Q: What does r2SCAN+rVV10 give for lanthanum sesquiselenide in R-3m (remark: doubtful: it includes the strain energy of another functional's geometry)?
A: The ΔE<sub>f</sub> is -2.19 eV per atom.
In the lab, La2Se3 (I-43d) shows a formation enthalpy of -223 kcal/mol (298 K).

Task: estimate the DFT-PBEsol result for PbSn<sub>4</sub>S<sub>5</sub> in I4/mmm (uniaxial [110] strain of +2%).
Answer: average strain perpendicular to the loading direction -0.175 %

Q: What does DFT-PBE give for Sn<sub>3</sub>GeSi<sub>2</sub>N<sub>8</sub> in C2 (uniaxial [010] strain of +0.8%)?
A: The lattice constant a is 9.833 Å, the b-axis length is 7.256 Å, the unit cell dimension c is 6.845 Å, the mass density is 5.573 g cm⁻³, the mean nearest-neighbour (NN) spacing is 1.823 Å and the d<sub>min</sub>(Ge–first shell) is 1.910 Å.

Task: estimate the DFT-PBE result for AgCuZn2 in P4/mmm (+1.5% uniaxial strain along [110]).
Answer: lattice constant a 3.048 Å, unit cell dimension c 6.314 Å, mass density 8.556 g cm⁻³, mean nearest-neighbour (NN) spacing 2.618 Å, d<sub>min</sub>(Zn–first shell) 2.568 Å and first-shell Zn bond distance (max.) 3.048 Å